crystal & symmetry & system & method & result & experiment \\
\hline
orthorhombic GaCoKF₆ & Imma & - & DFT-r2SCAN & magnetization M 0.00 μB/atom & - \\
InAuO & Cmme & - & DFT-PBEsol & lattice parameter a 6.200 Å; b 8.485 Å; c-axis length 4.494 Å; density ρ 9.210 g/cm³; mean distance to the closest neighbouring atom 2.119 Å & - \\
In2AlP3 & I-4m2 & - & DFT-PBE & me* 0.10 m0 & - \\
MgZnO2 & R-3m & R-3m order with 38% unlike pairs & DFT-PBE & energy difference ΔE with respect to the R-3m arrangement having 25% dissimilar-atom pairs -1.311 meV per atom & - \\
cubic ZrHfBa₂O₆ & Fm-3m & +1.5% uniaxial strain along [110] & DFT-PBE & me* 0.49 m0 & - \\
rhombohedral Cu₃ScSe₃ & R-3 & +3% biaxial strain in the (0001) plane & DFT-r2SCAN & lattice parameter a 7.022 Å; c-axis length 18.96 Å; density ρ 5.813 g/cm³; mean distance to the closest neighbouring atom 2.467 Å; minimum first-shell distance around Sc 2.756 Å; largest Sc–ligand distance in the first coordination shell 2.774 Å & unstrained Cu3ScSe3 (trigonal, Cu2Gd2/3Se2 type): density 6.34 g/cm³ (X-ray) \\
hexagonal Co₂Li₉Ba & P6/mmm & - & LAK & electronic density of states near the Fermi level (within about 0.4 eV) 0.385 states/eV per atom; spin polarization near the Fermi level -39.85 %; largest atomic spin magnetic moment 1.995 Bohr magnetons & - \\
tetragonal VZrTe₈ & P422 & -0.5% uniaxial strain along [110] & PET-OMat-S (machine-learned potential) & V/N 30.9 A^3/atom & - \\
rhombohedral Zn₄MgS₃Se₂ & R3m & - & PET-MAD-S 1.6+D3(BJ) (machine-learned potential) & enthalpy of formation -1.09 eV atom⁻¹ & - \\
rhombohedral CdSnN₂ (cadmium tin nitride) & R3m & - & DFT-PBE & density ρ 6.596 g/cm³; mean distance to the closest neighbouring atom 2.108 Å; lattice parameter a 3.562 Å; c-axis length 17.82 Å; mean first-shell distance at the Sn site 2.014 Å & - \\
monoclinic PbSi₃C₂Ge₂ & Cm & - & GFN1-xTB (tight binding) & electronic density of states near the Fermi level (within about 0.2 eV) 0.168 states/eV per atom & - \\
PtCo3Sn2Si2 & Pm & on the lattice of PtCo3Ge2Si2 & DFT-r2SCAN & computed VBM–CBM gap 0.00 eV & - \\
D03 GaFe₃ & - & - & DFT-PBE & lowest Γ-point phonon frequency excluding acoustic modes (imaginary reported as negative) 191.6 cm⁻¹ & - \\
trigonal Zr₄Hf₂CP₅ & P3m1 & - & SevenNet-0 (machine-learned potential) & V/N 17.4 A^3/atom & - \\
trigonal V₂ScYO₆ & P-3m1 & spins ferromagnetic & DFT-PBEsol & electronic density of states near the Fermi level (within about 0.2 eV) 0.321 states/eV per atom; spin polarization near the Fermi level 49.71 %; largest atomic spin magnetic moment 1.427 Bohr magnetons & - \\
monoclinic BiSbTe₃ & Cm & - & r2SCAN+D3(BJ) & V/N 33.9 A^3/atom & - \\